DFT results

According to PBEsol, trigonal CsLiCdS2 (space group P3m1, trigonal) has an elastic Debye temperature θ_D of 244.4 K.
According to r2SCAN, VZn3 (space group Pm-3m) has a mean density of states in a window of roughly ±0.2 eV centred on E_F of 0.456 states/eV per atom and a mean magnitude of the group velocity on the Fermi surface of 3.916 10⁵ m/s.